First-principles data

## trigonal Ba2Al2Se5 [P-3m1]
HSE06+D3 results
lowest optical-branch frequency at the BZ center (negative for an imaginary mode): 48.14 cm^-1

## double perovskite strontium aluminum tantalate, 4 GPa
HSE06 results
calculated band-gap energy: 5.24 eV

## BaSrCuZn [R3m], on the lattice of BaSrPtZn
HSE06 results
calculated band-gap energy: 0.00 eV

## hexagonal zirconium dialuminide (ZrAl2) [P6/mmm]
PBEsol results
cell volume per atom: 17.7 Å3/atom

## hexagonal germanium carbide (GeC) [P-6m2], biaxial ε_∥ = -1%, (0001) plane
GFN1-xTB (tight binding) results
cell volume per atom: 12.5 Å3/atom

## orthorhombic Sc6Ni2PdZn3 [Cmmm]
r²SCAN results
formation energy per atom: -0.52 eV/atom

## tetragonal Zr8HfTiGa2 [I4/mmm]
r²SCAN results
formation energy per atom: -0.15 eV/atom

## TaAu [Cmme]
PBEsol results
near-Fermi-level density of states (DOS, window half-width ≈ 0.2 eV): 0.731 states/eV per atom
avg. Fermi velocity v_F: 4.822 10⁵ m/s
Hill shear modulus: 31.27 GPa
Hill Young's modulus E_H: 89.15 GPa
intraband plasma frequency ω_p (isotropic average): 6.587 eV
directionally averaged resistivity–mean free path product: 7.842 10⁻¹⁶ Ω m²

## monoclinic LuScAu2O6 [P2/m], biaxial ε_∥ = +1.5%, (100) plane
r²SCAN results
remark: without LO-TO splitting
ω_max(Γ): 754 cm^-1

## Mn [Fm-3m]
PBEsol results
near-Fermi-level density of states (DOS, window half-width ≈ 0.4 eV): 1.450 states/eV per atom

## PtCoO2 [R-3m]
PET-OMat-S (machine-learned potential) results
remark: without LO-TO splitting
ω_max(Γ): 696 cm^-1
experimental value: highest zone-centre phonon = 728 cm⁻¹ (delafossite, A1g, highest of Raman-active modes only, Raman scattering)

## rhombohedral KAuH2 [R-3m]
PBEsol results
bulk modulus B_0: 13 GPa